Computed values

| Compound | Symmetry | Case | Functional | Remark | Mean electron mass [electron masses] | lab value |
|---|---|---|---|---|---|---|
| BaCaSn₂O₆ | Pm, monoclinic | - | r²SCAN | - | 0.22 | - |
| NaLaTi2O6 | I-42m | - | PBEsol+U | doubtful | 0.89 | - |
| vacancy-ordered double perovskite Cs₂PtCl₆ | - | +1% uniaxial deformation along [111], cell otherwise fixed | WC | - | 0.90 | - |
| CuBiSCl₂ | Cmcm, orthorhombic | - | LDA (VWN) | - | 0.41 | - |
| Zr₃GeO₈ | P-43m, cubic | - | PBEsol | - | 2.05 | - |
| ZrSiC₂ | R3m, rhombohedral | - | PBEsol | - | 0.49 | - |
| ScPb₂NbO₆ | Amm2, orthorhombic | - | RPBE | doubtful | 1.62 | - |
| Ga5Al3S8 | P3m1 | on the lattice of Ga5Al3Se8 | LDA | doubtful | 0.23 | - |
| ScGa₂AlO₆ | Cm, monoclinic | at a pressure of 5 GPa | LDA | - | 0.34 | - |
| Al₅PAs₄ | Cm, monoclinic | lattice parameters set to Ga₅PAs₄ values | r²SCAN | doubtful | 0.32 | - |
| InAlS₃ | R3c, rhombohedral | - | GLLB-SC | - | 0.22 | - |
| SnMgO₂ | Aem2, orthorhombic | - | GLLB-SC | - | 0.44 | - |
| PbZrO₃ | P4mm, tetragonal | - | PBEsol | - | 0.33 | - |
| SnGeSi₄ | P3m1, trigonal | - | r²SCAN | - | 0.28 | - |
| Sr2BiTaO6 | Pmm2 | - | PBE | doubtful | 2.19 | - |
| ZnS | P3m1, trigonal | -2.4% biaxial strain parallel to (0001) | PBE | - | 0.17 | unstrained ZnS (phase not stated): electron mass 0.28 m_e (300 K) |
| Sn2SbVO6 | Amm2 | - | r2SCAN+rVV10 | doubtful | 1.81 | - |
| In2TeSe | Cm | -2.4% uniaxial strain along [100] | PBE+D4 | - | 0.07 | - |
| SiC | P3m1, trigonal | +2% uniaxial deformation along [0001] | GFN1-xTB (tight binding) | - | 0.61 | unstrained SiC (α, P63mc): electron mass 0.62 m_e (weighted average over directions) |
| SnSi₉ | I-4, tetragonal | - | PBEsol | doubtful | 0.26 | - |
| MgZn₄S₃Se₂ | R3m, rhombohedral | +1.2% uniaxial deformation along [1-100] | PBE | - | 0.15 | - |
| Sn₃Ge₅Se₇Te | Pm, monoclinic | [100]–[010] shear strain: +5.4% | LDA | doubtful: the gap is so narrow that the bands may be inverted | 0.15 | - |
| CuAu-ordered GaAlAs₂ | - | -3% uniaxial deformation along [100] | LDA | - | 0.14 | - |
| SnGeO₂ | Cm, monoclinic | - | r²SCAN | - | 0.35 | - |